DFT results

Calculations on ScNb2Pt6Ni3 (C2/m) with vdW-DF-cx (remark: doubtful: it includes the strain energy of another functional's geometry) yield a mixing energy relative to ScPt2Ni and NbPt2Ni in the P4/mmm structure of -56.72 meV atom⁻¹.